Computed values

CsAg₂NbBr₈ (P1̄) by r²SCAN+rVV10 => energy separation ΔE to the next valence band 0.75 eV
Fr2Se2O5 (Cm) by r²SCAN+rVV10 => energy separation ΔE to the next valence band 0.21 eV